Calculated properties

Within MACE-MPA-0 (machine-learned potential), rhombohedral silver aluminum ditelluride (R3m, No. 160) is found to have a lowest optical-branch frequency at the BZ center (negative for an imaginary mode) of 29.05 cm^-1.

rhombohedral CuO$_5$Zn$_4$ (R3m, No. 160) was studied in DFT (PBEsol), where its DOS within ~0.2 eV of E$_F$ equals 0.318 states/eV per atom, its spin polarisation in the vicinity of the Fermi level equals -28.61 % and its largest atomic spin magnetic moment equals 0.235 Bohr magnetons.

trigonal AlCr$_8$Ta$_3$ (P3m1, No. 156) was studied in DFT (PBE), where its formation enthalpy equals -0.10 eV atom⁻¹.

Within AM05, spinel cadmium indium oxide (+2.4% (001) biaxial strain) is found to have an effective mass of electrons of 0.14 m0.

Te3MoO12 (P4) (on the lattice of W3MoO12) was studied in DFT (PBEsol) (remark: doubtful), where its directionally averaged hole effective mass (harmonic mean) equals 1.729 m0.

monoclinic Al$_5$Co$_4$NbTi$_2$ (Pm, No. 6) (-1.5% (100) biaxial strain) was studied in DFT (r2SCAN), where its theoretical bandgap equals 0.00 eV.

orthorhombic GeSiTi (Fdd2, No. 43) (+1.2% shear deformation between [100] and [001]) was studied in PET-OMAD-S (machine-learned potential), where its strain energy equals 0.577 meV/atom and its shear stress equals 1.081 GPa.

Within DFT (LDA), tetragonal ordered SnS$_{0.5}$Se$_{0.5}$ (P4/mmm, No. 123) is found to have a cell volume per atom of 24.5 A^3/atom.